Calculated properties

Zr2CSe (#194), using the Zr2CS cell parameters | r2SCAN | average nearest-neighbour interatomic distance 2.409 Å | average nearest-neighbor distance at the 6-coordinate Se site 2.722 Å
In3GaP3As (#25), (001) plane strained biaxially by -2.4% | PBEsol | V/N 24.0 Å³ per atom
TaWMoP3 (#156) | revTPSS | V/N 14.6 Å³ per atom
CdZn5S4Se2 (#156), -0.8% uniaxial deformation along [1-100] | PBE | average transverse strain 0.245 %